DFT results

Compound  Space group  Case  Theory  Remark  Result  expt.
C6H5ClN2  P-1  pressure: 6 GPa  PET-OMat-S+D3(BJ) (machine-learned potential)  without LO-TO splitting  top optical phonon 3257 cm⁻¹  -
CdMgO6Zn4  P3  +3% equibiaxial strain in (0001), other strain components zero  r2SCAN meta-GGA  doubtful: two programs disagree under PBEsol  energy relative to the unstrained cell 20.56 meV/atom  -
GeO4Si  P-421m  +0.8% equibiaxial strain in (001)  r2SCAN meta-GGA  -  mean electron mass 0.37 electron masses  -
4H-germanium  -  +3% [11-20]/[1-100] shear strain  TPSS  doubtful: the k-mesh, or the interpolation on it, may be too coarse  reflectance at 589 nm 49.02 %; refractive index at 589 nm 4.781  unstrained Ge (diamond, Fd-3m): refractive index 4 (300 K)
C6H10Cl4N4Pd  P-1  pressure: 1.5 GPa  HSE06+D3  -  calculated band gap 3.53 eV  -
F6InMnV  P312  -3.6% strain applied along the [11-20] axis  rMS-RPBEl  -  largest spin moment on one atom 4.613 μB  -
AuCuPd4Sn4  Pm  +1.2% strain applied along the [010] axis  PET-OMat-S (machine-learned potential)  -  volume 19.6 Å³ per atom  -
PSb2Te4  R-3m  -  HSE06 hybrid DFT  -  density of states within about 0.2 eV of the Fermi level 0.477 states/eV per atom  -